DFT results

| Compound | Space group | System | Theory | Remark | Result | expt. |
|---|---|---|---|---|---|---|
| rhombohedral HgZn4Se2Te3 | R3m | -1.2% axial strain in the [11-20] direction | r2SCAN | - | cell volume per atom 27 A^3/atom | - |
| Ni4TeS3 | Pm | - | r2SCAN+rVV10 | - | average distance from the Ni site to the atoms in its nearest-neighbour shell 2.333 Å | - |
| chalcopyrite AgAlTe2 | - | (110)-plane biaxial strain: +1.6% | PBEsol | - | theoretical VBM–CBM gap 1.0 eV | unstrained AgAlTe2 (I-42d): band gap = 2.27 eV |
| NiAs-type BaO | P63/mmc | -2.4% uniaxial strain along [1-100] | PET-OMat-S (machine-learned potential) | - | min. optical phonon freq. at Γ (imag. as negative) 78.29 cm-1 | - |
| t-ZrO2 | - | - | HSE06+BSE | - | real part of the complex refractive index at 589 nm with excitonic effects 2.396 | ZrO2 (tetragonal, P42/nmc): refractive index = 2.05 (film, visible region, approximate) |
| tetragonal LiMg2NS | P4/mmm | - | PBEsol | - | isotropic aggregate VS 5.228 km/s; elastic-constant Debye temperature TD 723.6 K | - |
| orthorhombic lanthanum aluminum sulfide LaAlS2 | Pmn21 | - | r2SCAN | - | average electron effective mass 1.60 m₀ | - |
| rhombohedral calcium aluminum zirconium oxide CaAl2ZrO6 | R3 | - | r2SCAN | - | cell volume per atom 10 A^3/atom | - |
| hexagonal tantalum aluminum boride TaAlB4 | P6/mmm | - | HSE12s | - | cell volume per atom 9 A^3/atom | - |
| tetragonal K2BrClF2 | I4mm | - | LDA | - | theoretical VBM–CBM gap 2.0 eV | - |
| triclinic strontium platinum selenide SrPtSe6 | P-1 | - | r2SCAN | - | hole eff. mass (directional harmonic avg.) 0.721 m₀; GH 9.20 GPa; Hill-averaged Young's modulus 23.91 GPa; Poisson's ratio νH in the Hill approximation 0.299; polycrystalline longitudinal elastic wave velocity vl 2.557 km/s | - |
| Cs2AuCdI | P4/nmm | at 6 GPa | rMS-RPBEl | - | cell volume per atom 34 A^3/atom | - |
| In2Al2P3As | R3m | -1.5% biaxial strain in the (0001) plane | PET-OMAD-S (machine-learned potential) | without LO-TO splitting | top zone-centre optical mode 429 cm-1 | - |
| monoclinic Sc-Co-Cd-In compound Sc3Co6CdIn2 | C2/m | - | r2SCAN+rVV10 | - | near-Fermi-level density of states (DOS, window half-width ≈ 0.4 eV) 0.643 states/eV per atom | - |
| tetragonal calcium gold zinc germanide CaAuZn2Ge | I4mm | - | PET-OMat-S (machine-learned potential) | - | GH 22.38 GPa; Hill-averaged Young's modulus 60.39 GPa; C11 88.65 GPa; C12 42.60 GPa; C13 60.79 GPa; C33 107.3 GPa | - |
| SrCo2GeP | I4mm | - | WC | doubtful: it includes the strain energy of another functional's geometry | enthalpy of formation -0.7 eV per atom | - |
| triclinic AgCuZnSiTeSe3 | P1 | - | r2SCAN | - | hole eff. mass (directional harmonic avg.) 0.336 m₀; maximum phonon frequency at Γ (simulation cell) 376.1 cm-1; AgCuZnSiSe4–AgCuZnSiTe4 mixing energy (I-4 endmembers as reference) 11.44 meV per atom | - |
| monoclinic Li2Ga2SeS3 | C2 | - | r2SCAN | - | mean S–neighbor distance (4 nearest neighbors) 2.362 Å; mean Se–neighbor distance (4 nearest neighbors) 2.465 Å | - |
| Zr3N2O3 | Cmcm | - | HSE06 | - | theoretical VBM–CBM gap 4.1 eV | - |
| rock-salt BaTe | Fm-3m | (001)-plane biaxial strain: -0.75% | HSE06 | - | theoretical min. direct gap 2.719 eV | - |
| hexagonal tungsten arsenide WAs2 | P6422 | in the unit cell of TaAs2 | v2-sregTM | doubtful | near-Fermi-level density of states (DOS, window half-width ≈ 0.2 eV) 0.618 states/eV per atom | - |
| tetragonal LaGaSiN | P4/nmm | - | HSE06 | - | near-Fermi-level density of states (DOS, window half-width ≈ 0.2 eV) 0.322 states/eV per atom | - |
| monoclinic tin carbide Sn7C | Pm | - | LDA | - | enthalpy of formation 0.4 eV per atom | - |
| trigonal sodium strontium lanthanum bromide NaSrLaBr6 | P3 | - | PBEsol | - | static dielectric constant 10 | - |
| rhombohedral potassium silver rhodium fluoride KAg2RhF6 | R-3 | - | sX-LDA | - | theoretical min. direct gap 4.318 eV | - |
| cubic KTaO3 | - | +1% axial strain in the [110] direction | PBEsol | - | strain energy per atom 1.051 meV per atom; axial stress under uniaxial loading (tensile positive) 2.830 GPa | - |
| tetragonal cesium zinc fluoride Cs2ZnF4 | I4/mmm | - | r2SCAN | - | average electron effective mass 0.46 m₀ | - |
| trigonal magnesium zinc oxide MgZn7O8 | P3m1 | (0001)-plane biaxial strain: -3% | PBEsol | without LO-TO splitting | top zone-centre optical mode 573 cm-1 | - |
| trigonal zinc niobium fluoride ZnNbF6 | P312 | (0001)-plane biaxial strain: +2.4% | r2SCAN | - | min. optical phonon freq. at Γ (imag. as negative) 93.75 cm-1 | - |
| trigonal indium gallium aluminum antimonide In2GaAl3Sb6 | P3m1 | - | r2SCAN | - | min. optical phonon freq. at Γ (imag. as negative) 26.92 cm-1; mean κ_lat (T = 300 K) 14.42 W m⁻¹ K⁻¹; lattice thermal conductivity κ⊥ (normal to c) at 300 K 17.89 W m⁻¹ K⁻¹; average κL at 300 K (isotopically pure) 14.69 W m⁻¹ K⁻¹ | - |
| tetragonal NaAlPo2 | I4/mcm | - | r2SCAN | - | ε∞ (isotropic average) 8.163; long-wavelength index of refraction (isotropic average) 2.857 | - |
| orthorhombic Ca3GeO | Imma | in the unit cell of Ca3SiO | PBEsol | - | maximum phonon frequency at Γ (simulation cell) 386.2 cm-1 | - |